Calculated properties

trigonal Cr2N2Nb in P-3
functional: r2SCAN+rVV10
net magnetic moment μ: 0.00 μB per atom

monoclinic CsF14H4NSi in P21
functional: r2SCAN meta-GGA
net magnetic moment μ: 0.00 μB per atom